DFT results

ZnTiN2 in Pna21 / r2SCAN+rVV10 / net magnetization: 0.00 Bohr magnetons per atom
VHfO₃ in Pnma / r2SCAN+U / net magnetization: 0.00 Bohr magnetons per atom
ZnRu₄Si₃ in Im3̄m / r²SCAN / net magnetization: 0.00 Bohr magnetons per atom
Sn₃MgGe₄Te₈ in R3m / r2SCAN+rVV10 / net magnetization: 0.00 Bohr magnetons per atom
NaCl-type TbSb / r2SCAN+rVV10 (remark: 4f moments left out) / net magnetization: 0.00 Bohr magnetons per atom
beta-Li3TaO4 in C2/c / r²SCAN / net magnetization: 0.00 Bohr magnetons per atom
GeO₂ in I4̄2d / r²SCAN / net magnetization: 0.00 Bohr magnetons per atom
(H3O)NO3 in Pna21 / r2SCAN+rVV10 / net magnetization: 0.00 Bohr magnetons per atom
HfSnO4 in Cmmm / GGA-PBEsol / net magnetization: 0.00 Bohr magnetons per atom
perovskite SnSrO₃ in Pnma / r²SCAN / net magnetization: 0.00 Bohr magnetons per atom
Ir₅Rh₃Sb₈Se₆S₂ in P1 / r²SCAN / net magnetization: 0.00 Bohr magnetons per atom
Pr2FeAlN4 in P21/m / r²SCAN (remark: 4f moments left out) / net magnetization: 0.00 Bohr magnetons per atom
CdP in Pbca / r2SCAN+rVV10 / net magnetization: 0.00 Bohr magnetons per atom
TlPtZrLi in F4̄3m / r2SCAN+rVV10 / net magnetization: 0.00 Bohr magnetons per atom
Mg3TaN3F in Pm-3m / r²SCAN / net magnetization: 0.00 Bohr magnetons per atom
Ni₉Na₂K₁₆O₁₈ in I4/mmm / r2SCAN+U / net magnetization: 0.00 Bohr magnetons per atom
TmCrS3 in P6322 / r²SCAN (remark: 4f moments left out) / net magnetization: 0.00 Bohr magnetons per atom
Nb₃ScO₆ in P6₃22 / r²SCAN / net magnetization: 0.00 Bohr magnetons per atom
V3S in I-42m / r²SCAN / net magnetization: 0.00 Bohr magnetons per atom
Li2Se2 in P63/mmc / r2SCAN+D4 / net magnetization: 0.00 Bohr magnetons per atom
AlLiC in F4̄3m / r²SCAN / net magnetization: 0.00 Bohr magnetons per atom
Bi₆Nd₁₄O₁₅ in P4̄m2 / r2SCAN+rVV10 (remark: 4f moments left out) / net magnetization: 0.00 Bohr magnetons per atom
SrMo4O8 in P-1 / r²SCAN / net magnetization: 0.00 Bohr magnetons per atom
Ti5Sn3O in P63/mcm / r2SCAN+rVV10 / net magnetization: 0.00 Bohr magnetons per atom